monoclinic PbK2Br4 (space group C2/m, #12) by evGW0@r2SCAN -> calculated band gap 4.82 eV
TaSiAs (space group P4/nmm) by PBEsol -> bulk modulus 174 GPa